DFT results

Interstitial C in 4H-SiC (space group P63mc) (4H polytype, charge +2, Cs symmetry) was studied in PBEsol at r2SCAN's lattice, where its C–C bond length at the defect equals 1.276 Å.